{"formula": "NaHf2N3", "sg": "Cmcm", "xc": "r²SCAN", "cell volume per atom [Å^3/atom]": 14.5}
{"formula": "Y3Al2Ge4", "sg": "C2/m", "xc": "r²SCAN", "cell volume per atom [Å^3/atom]": 21.6}
{"formula": "Ba3Pt2Sb4", "sg": "C2/m", "xc": "r2SCAN+rVV10", "cell volume per atom [Å^3/atom]": 30.0}
{"formula": "tetragonal Sr3Sc2O5Cl2", "sg": "I4/mmm", "xc": "r²SCAN", "cell volume per atom [Å^3/atom]": 16.6}